{"formula": "ZnCd3MgS3Se2", "sg": "Cm", "xc": "sX-LDA", "remark": "doubtful: it includes the strain energy of another functional's geometry", "alloy formation enthalpy from the Cm parent compounds Cd4ZnS3Se2 and Mg4ZnS3Se2 [meV atom⁻¹]": 5.643}
{"formula": "ZnCd2Mg2S3Se2", "sg": "Cm", "xc": "vdW-DF3-opt1", "remark": "doubtful: it includes the strain energy of another functional's geometry", "alloy formation enthalpy from the Cm parent compounds Cd4ZnS3Se2 and Mg4ZnS3Se2 [meV atom⁻¹]": 2.868}